hydroxylated α-Al2O3(0001), with 15.3 bridging OH per nm², O atom (in C5HF6O2, which has no bond to the surface; bonded to C; accepting an H bond from O; one of 2 alike) of reacted hexafluoroacetylacetone (enol) (split into C5HF6O2 (with no bond to the surface) and H (on O)), coverage 0.73 per nm² | r2SCAN on r2SCAN+rVV10 geometries (remark: other products may be lower) | O Bader charge (ground state): -1.18 e | Bader charge on O in the core-hole state, including the charge of the hole: -0.71 e | Bader electron gain ΔN of the adsorbate in response to core ionization (overestimates the transferred charge): 0.08 | max–min spread in initial-state O 1s chemical shifts among like atoms: 0.28 eV
zincblende boron phosphide, substitutional titanium on the boron site | r2SCAN | Bader charge of the Ti atom in charge state +1: 1.43 e
reaction HCl* → Cl* + H* on Si-terminated tetragonal MoSi2(112) precovered with 3.2 CH per nm², lateral cell area: 1.24 nm² | optB88-vdW//rev-vdW-DF2 (remark: the same calculation in rev-vdW-DF2 missed its lab check on clean surfaces' barriers; any barrier to entering the layer is left out) | energy of the activated complex relative to the reactant in the gas phase: -0.30 eV
P at the coincidence interface of Cu(111) with N-terminated TiN(111), one solute atom per 0.66 nm², matched at 4:3 surface cells, rotated by 30°, TiN strained by -2.4% and -2.4% | RPBE (remark: the same calculation in r2SCAN missed its lab check; an idealized interface, with no sites tried inside the TiN) | Rice-Wang change in work of separation per solute atom, solute on the Cu fracture surface (negative if embrittling): -0.55 eV
B3-type GaN with cation-site occupancies of 33.3% Ca and 16.7% Ta, fully relaxed Ga24Ca16Ta8N48 supercell, one special quasi-random structure | r2SCAN+rVV10 (remark: not checked against measurements) | a: 4.795 angstrom
splitting of adsorbed Al(CH3CH(CH2)CH3)2Cl into surface-bound Al(CH3CH(CH2)CH3)2 and one chlorine adatom on the aluminum-terminated (110) face of Al3Ta | harmonic transition-state theory on optB88-vdW//rev-vdW-DF2 (remark: the same calculation in rev-vdW-DF2 missed its lab check on barriers) | log10 kb (s⁻¹ per site, unit coverages) at 300 °C: 11.7 | base-10 logarithm of the reactive sticking coefficient at 300 °C: 0.0
gaseous Zn(NEtMe)2, name: bis(ethylmethylamido)zinc | ωB97X-D3(BJ) | Hirshfeld charge q(Zn): 0.51 e | Hirshfeld charge on each ethylmethylamido ligand: -0.26 e
bixbyite indium(III) oxide, substitutional aluminum on the indium site, at the In site with 6 O neighbors (average distance 2.19 Å), spin moment 1 μB in the +1 charge state and 0 μB in the 0 charge state, with the 0 charge state in a metastable structure | r2SCAN (remark: the host also self-traps holes; from an extrapolated curve; such barriers missed their lab check, and real ones can be far lower) | classical hole-capture energy barrier from the crossing of the configuration-coordinate curves, initial charge 0: 0.15 eV | activation barrier for capture of a hole at charge 0, Marcus model: 0.20 eV
amorphous Si3N4, surface groups: 4.3 NH2/nm² + 4.3 NH/nm², MoO2Cl2 adsorbed on a full inhibitor layer of HCOOH (bound by HCOOH + NH2* → CHO2* + NH3; 4.3 per nm²), less one molecule per cell,, slab cell with a surface area of 1.16 nm² | HSE06-D3(BJ)//r2SCAN+rVV10 (remark: not checked against measurements; one patch of a glass that a learned potential made; the slab has a lower form) | E_ads of the molecule (negative = bound): -1.25 eV
splitting of a free C2F3Cl molecule into neutral C2F3 and Cl fragments, parent molecule: chlorotrifluoroethylene | ωB97M-V//ωB97X-D3(BJ) (remark: not checked against measurements) | bond strength (BDE, 0 K): 4.22 eV
otherwise H-terminated Si(001)-(2×1), reaction GeCl4(g) → GeCl3* + Cl* (dissociative adsorption; GeCl3 goes to the Ge atom and Cl to the Si atom) at the two atoms of one dimer (bare Si and bare Ge), lateral cell area of 2.36 nm² | HSE06-D3(BJ)//r2SCAN+rVV10 with a ωB97M-V cluster correction (remark: r2SCAN+rVV10 missed its lab check on barriers) | activation barrier relative to the adsorbed state: 0.18 eV | saddle-point energy relative to the separated reactants: -0.39 eV | Ea,rev: 2.87 eV | overall barrier height, largest energy difference between any state and a later, higher one: 0.18 eV
aqueous SiH3-NHSiH3 + H3O⁺ reaction (acid hydrolysis of the Si–N bond, cluster model of hydrogen-rich nitride or polysilazane), 3 additional explicit water molecules, 1 M etchant, associative mechanism | DLPNO-CCSD(T)/CBS//B3LYP-D4 plus ωB97M-V/SMD solvation (remark: this method missed its lab check; rough, as its top isn't a saddle; ωB97M-V's Si-N barriers are far below those from measured etch rates) | maximum Gibbs energy rise from the reactants or any minimum to a later transition state at 25 °C: 36.1 kJ mol⁻¹ | base-10 logarithm of the per-bond Eyring rate in s⁻¹ at 25 °C and an etchant concentration of 1 mol L⁻¹: 6.5
amorphous InGaZnO4 generated with a cooling rate of 3 K/ps, Zn atom (with a share of the trapped electrons; neighbours O at 2.01, 2.01 and 2.01 Å; nearest metal In at 2.57 Å; 4.3 Å from the defect) at interstitial H (charge -1; as a hydroxyl; nearest metals Ga at 2.4 Å, In at 2.4 Å, Zn at 2.4 Å, In at 2.7 Å and Ga at 3.4 Å) | LAK on r2SCAN geometries (remark: such values missed their lab check; a learned potential made the glass; metals trap two of the electrons, and in HSE06 such forms are almost never as stable as charge +1; includes a lasting rearrangement of the glass) | QCC C_Q for Zn-67: 8.5 MHz | asymmetry parameter of the nuclear quadrupole interaction: 0.16
the gas-phase reaction HfI4 + SiH3NHSiH3 → Hf(N(SiH3)2)I3 + HI, second reactant: a molecular model of an imide bridge; surface modeled: silicon nitride | ωB97X-D3(BJ) (remark: another of the model's groups binds in the highest saddle, which may lie too low) | entropy of activation at 298 K with respect to the free reactants (singlet channel, 1 bar standard state): -181.6 J/(mol K) | change in zero-point energy on going from the free reactants to the singlet transition state: -9.6 kJ mol⁻¹
amorphous In-Ga-Zn oxide (In:Ga:Zn = 2:2:1), O atom (bonded to 1 In and 2 Ga at 1.81 to 2.09 Å), defect-free, quenched sample 2 | r2SCAN (remark: such values missed their lab check; a learned potential made the glass) | ¹⁷O quadrupole coupling constant (C_Q): 5.12 MHz | asymmetry parameter of the nuclear quadrupole interaction: 0.75
perovskite SrTiO3 with 3 Ba for Sr in 4 formula units, lowest arrangement found, stress-free, space group Pm | r2SCAN+rVV10 (remark: not checked against measurements; a lower form of the perovskite cell exists) | calculated VBM–CBM gap: 2.62 eV
monoclinic ZrO2 in P21/c, Ge on Zr's site, charge -1, spin 1/2, about C1 symmetry, nucleus: Ge with 3 O at 1.84 to 1.87 Å, part of the defect and with the most spin | PBEsol on HSE06 geometries (remark: this charge is never the stable one) | CQ(⁷³Ge): 24.1 MHz | atomic spin population (Voronoi partitioning): 0.427 electrons
α-ThSi2-type lanthanum disilicide, (101) surface orientation, in-plane transport direction orthogonal to [010], no grain boundaries, purely diffuse surface scattering | r2SCAN + a Boltzmann size-effect model (remark: not checked against measurements; its bulk resistivity comes from a calculation that missed its lab check) | resistivity at 295 K for a film thickness of 5 nm: 39.1 uOhm cm | resistivity at 295 K for a film thickness of 10 nm: 31.5 uOhm cm | resistivity at 295 K for a film thickness of 20 nm: 27.6 uOhm cm
electron-induced loss of a singly charged hydrogen cation from gas-phase SbHBr2 leaving neutral SbBr2 and 2 free electrons | ωB97M-V//ωB97X-D3(BJ) (remark: not checked against measurements) | thermochemical threshold Eth(0 K): 16.00 eV
cyclo[CH(SiCl3)CHCHCHCH] on the (111) face of C54 TiSi2, Si-terminated | rev-vdW-DF2 | ΔZPE_ads: 0.02 eV | q_ads (Bader): -1.09 e | work function shift on adsorption at 1 adsorbate per 1.36 nm²: 0.04 eV | highest-frequency harmonic mode of the adsorbate: 3115 1/cm
gas-phase dissociative electron attachment e⁻ + SnH3Me → SnH3 + CH3⁻ | B2GP-PLYP-D3(BJ)//ωB97X-D3(BJ) (remark: not checked against measurements) | thermochemical threshold Eth(0 K): 2.93 eV
overall ALD reaction Ru(PF3)5(g) + 15 CH3CH2OH(g) → Ru(s) + 15 CH3CHO(g) + 5 PH3(g) + 15 HF(g) | ωB97M(2) with measured sublimation enthalpies (remark: the same calculation in ωB97M-V missed its lab check) | reaction enthalpy ΔH at T = 298 K: 21.03 eV
CoAl in Pm-3m, free-standing 2.99 nm thick (110) film, 15 atomic layers, 300 K, current along [001] | RPBE on rescaled PBEsol geometries (remark: not checked against measurements) | width-normalized ballistic conductance at ΔEF = -0.2 eV: 19.8 G₀/nm | width-normalized ballistic conductance at ΔEF = -0.1 eV: 19.0 G₀/nm | width-normalized ballistic conductance at ΔEF = +0.1 eV: 22.7 G₀/nm | width-normalized ballistic conductance at ΔEF = +0.2 eV: 29.0 G₀/nm
pristine Al(111), surface Al atom (bonded to 6 Al, and to N of the adsorbate; 0.7 Å above the adsorbate-free surface's top heavy atom) beside intact adsorbed SiMe3(NMe2), adsorbed at a surface density of 0.91 × 10¹⁴ per cm² | PBEsol ΔSCF on r2SCAN+rVV10 geometries (remark: its lab check passed, but had no case like this) | Al 2p3/2 binding energy (referenced to the Fermi level, calibrated to one measured line): 73.15 eV | Al 2p3/2 binding energy shift relative to the substrate peak: 0.51 eV
L12 scandium trialuminide, substitutional zirconium on the scandium site | PBEsol (remark: not checked against measurements) | one third of the trace of the isotropic elastic dipole tensor, Tr(P)/3 (positive if the defect expands the lattice): -0.2 eV
gas-phase reaction SiCl3(CH2CH2CH3) + Si(NH2)3 → SiCl2(CH2CH2CH3) + SiCl(NH2)3, second reactant: a molecular model of a K centre, which is a threefold Si with an unpaired electron; surface modeled: silicon nitride | transition-state theory with Eckart tunneling on PBE0-D3(BJ)//ωB97X-D3(BJ) (remark: not checked against measurements) | log10 of the high-pressure-limit rate constant (cm³ molecule⁻¹ s⁻¹) at 100 °C: -19.6 | log10 of the high-pressure-limit rate constant (cm³ molecule⁻¹ s⁻¹) at 200 °C: -18.8 | log10 of the high-pressure-limit rate constant (cm³ molecule⁻¹ s⁻¹) at 300 °C: -18.2 | log10 of the high-pressure-limit rate constant (cm³ molecule⁻¹ s⁻¹) at 400 °C: -17.8
silicon-I, palladium at a substitutional site, charge +1, spin 1/2, about C3v symmetry, nucleus: Pd with 4 Si at 2.38 to 2.40 Å, part of the defect, 2.4 Å from the atom with the most spin | DD-PBE0 on HSE06 geometries | atomic spin population (Voronoi partitioning): 0.173 electrons
the reaction TiHNCl* → TiHN* + Cl* on N/Ti-terminated TiN(100) | optB88-vdW//rev-vdW-DF2 (remark: this method puts whole depositions too far uphill) | ΔE of reaction with adsorbates at infinite separation: 1.25 eV
bond scission in a free Ir(O2CH)3 molecule to form Ir(O2CH)2 and O2CH | B2GP-PLYP-D3(BJ)//ωB97X-D3(BJ) (remark: not checked against measurements) | bond strength (BDE, 0 K): 3.50 eV
amorphous mixed oxide of indium, gallium and zinc in the atomic proportions 1:1:2, Zn atom (bonded to 4 O; 3.88 Å from the defect) at an O vacancy holding one H (charge -1; as H on metal; the missing O was bonded to 1 Ga and 2 Zn; nearest metals Zn at 1.6 Å, Zn at 1.9 Å, Ga at 2.0 Å, Zn at 2.9 Å and Ga at 3.3 Å) | r2SCAN (remark: such values missed their lab check; a learned potential made the glass; it may ionize in a larger cell; metals trap two of the electrons, and in HSE06 such forms are almost never as stable as charge +1) | QCC C_Q for Zn-67: -12.9 MHz | asymmetry parameter of the nuclear quadrupole interaction: 0.75
3C-SiC in F-43m, interstitial Li, with the pure elements as reservoirs | r2SCAN with HSE06 band edges (remark: a lower state may be missing; not checked against measurements) | midgap formation energy: 0.69 eV | defect charge state q (EF at midgap): 1 e
one Ru atom coadsorbed with 0.25 monolayer of S on Co(0001) | r2SCAN+rVV10 (remark: not checked against measurements; the added element's arrangement is assumed) | minimum activation energy for surface diffusion by hopping: 0.703 eV